DFT results

Within DFT-r2SCAN, orthorhombic CuSrH3 (Cmc2_1, no. 36) is found to have a mean Bader effective charge QB of Sr of 1.50 e, a mean Bader effective charge QB of Cu of 0.12 e and a mean Bader effective charge QB of H of -0.54 e. Within DFT-r2SCAN, orthorhombic Al7Ni5Ca (Imm2, no. 44) is found to have a n(Ni 3d) per atom summed over filled states of 8.9, an occupied Ni 3d band center relative to the Fermi level of -2.11 eV, a n(Al 3p) per atom summed over filled states of 2.4 and an occupied Al 3p band center relative to the Fermi level of -3.74 eV. orthorhombic ZnRh3Mg3 (Cmmm, no. 65) was studied in DFT-r2SCAN, where its electronic density of states at the Fermi level N(EF) equals 0.38 per eV per atom. Na2H2Se (C2/c) was studied in DFT-r2SCAN, where its size of the H NMR quadrupolar coupling CQ equals 0.209 MHz, its highest zero-field quadrupole resonance frequency of the H nuclei equals 0.157 MHz, its Vzz(Se) equals -0.78 ×10²¹ V/m² and its asymmetry parameter η of the Se EFG tensor equals 0.13. Within DFT-r2SCAN, FeNi6Rh (P-6m2) is found to have a bulk modulus K of 216 GPa. SrCrO4 (P21/c) was studied in DFT-r2SCAN, where its average Bader volume per Sr atom equals 16.5 Å3, its average Bader volume per Cr atom equals 7.1 Å3 and its average Bader volume per O atom equals 15.6 Å3. monoclinic NbTl2CsBr8 (P2/m, no. 10) was studied in r2SCAN+rVV10, where its formation energy per atom equals -1.13 eV per atom. Within r2SCAN+U, orthorhombic Fe4Ac3BaO12 (Amm2, no. 38) is found to have a density of states at the Fermi level with spin-orbit coupling of 0.10 per eV per atom.